formula	method	remark	κAF at 600 K [W/m·K]
amorphous La58Nb42 oxide	r²SCAN+rVV10	a learned potential made the glass; this method failed its lab check; its conductivities tend to be low	0.799